Computed values

Cu5 Rh1 in No. 155 | r2SCAN meta-GGA | density of states N(E) averaged over approximately EF ± 0.2 eV 0.430 states/eV per atom